Computed values

When the Cu_n cluster (n = 4) on Si(100)-(2×1) precovered with one NH2 + H pair per dimer, all NH2 on a single side of the dimer row (lowest form found, unreacted with the surface) is calculated with rev-vdW-DF2 (remark: the same calculation in r2SCAN+rVV10 missed its lab check; may include a change of the surface itself; an atom lies within the surface; includes a change of depth between the clusters; rests on an intact structure that is metastable against reacting with the surface), the energy to split into adsorbed clusters of 2 and 2 atoms is 0.61 eV.